Computed values

Within r2SCAN+rVV10, LaSe2 (space group I4/mmm) is found to have a ratio of absorption cross-section to particle volume for a small sphere suspended in water at wavelengths of 400 to 700 nm of 19 μm²/μm³ and a ratio of absorption cross-section to particle volume for a small sphere suspended in water at wavelengths of 700 to 1350 nm of 10 μm²/μm³.
Sc<sub>6</sub>Ni<sub>5</sub>Pd (space group Cmmm) was studied in DFT-r2SCAN, where its ratio of absorption cross-section to particle volume for a small sphere suspended in water at wavelengths of 400 to 700 nm equals 22 μm²/μm³ and its ratio of absorption cross-section to particle volume for a small sphere suspended in water at wavelengths of 700 to 1350 nm equals 8.9 μm²/μm³.